First-principles data

At the PET-MAD-S 1.6 (machine-learned potential) level, orthorhombic Si₂GeSn in #25 shows an energy of formation of 0.10 eV per atom. According to DFT (PBEsol), cubic Ti₅SiN₈ in #216 ((001)-plane biaxial strain: +1%) has a calculated band gap of 0.31 eV.